First-principles data

lanthanum orthoniobate (P2_1/c, #14) by r2SCANh (remark: the crystal is unstable) => energy given off on taking up solid Si 1.68 eV per Si atom